* Tl₂S [P-3m1], using the Tl₂Se cell parameters: PET-OMAD-S (machine-learned potential) (remark: doubtful: a control may not isolate what it is meant to, or may not be quite as described) bulk modulus B 14 GPa
* AgAlIBr₃ [P1]: PET-MAD-S 1.6 (machine-learned potential) (remark: without LO-TO splitting) ω_max(Γ) 384 cm⁻¹
* C₁₀H₁₀Br₂CdN₆O₂ [P-1], using the C₁₀H₁₀Cl₂CdN₆O₂ cell parameters: r²SCAN+D3(BJ) (remark: doubtful) harmonic mean of the directional hole effective masses 1.220 m₀
* Sc₂MnNi [P4/mmm]: PBEsol+SOC net spin moment 0.68 μB per atom
* HfNi₃ [Pmmn]: GGA-PBEsol Debye temperature derived from elastic moduli 366.6 K
* YAgPb [P6₃/mmc]: r²SCAN density of electronic states g(E) within roughly 0.2 eV on either side of the Fermi level 0.368 states/eV per atom
* Cd2WNbN4 [P-6m2], at 10 GPa: PET-OMat-S (machine-learned potential) cell volume per atom 11.4 Å3/atom
* Sr₃V₂Se₇ [I4/mmm], at 4.5 GPa: GGA-PBEsol volumetric strain -6.680 %
* Co₃Ni₃Ge₂Si₄ [Pm], at 4 GPa: BEEF-vdW (remark: doubtful: the average over energy may be far from the value at the Fermi level itself, and can even change the other way) density of electronic states g(E) within roughly 0.4 eV on either side of the Fermi level 0.548 states/eV per atom
* Zr₄SiN₅ [R-3m], at 2 GPa: r²SCAN density of electronic states g(E) within roughly 0.2 eV on either side of the Fermi level 0.337 states/eV per atom
* Rh₃CuAl₂ [P3m1]: r²SCAN formation energy from the elements -0.43 eV/atom
* L12 VRh₃: GGA-PBEsol single-crystal elastic constant C44 220.2 GPa, Hill-averaged Poisson ratio 0.245, polycrystalline longitudinal sound velocity 6.810 km/s, polycrystalline transverse sound velocity 3.956 km/s, Debye temperature derived from elastic moduli 552.4 K